Computed values

At the r2SCAN+rVV10 level, HfCl4 adsorbed on a full inhibitor layer of phenylphosphonic acid (bound by PhPO3H2 → PC6H6O3* + ½ H2; 2.0 per nm²), less one molecule per cell, on bare W(110) (1.48 nm² cell) (remark: not checked against measurements) shows an adsorption energy of the intact molecule, negative when bound of -3.18 eV.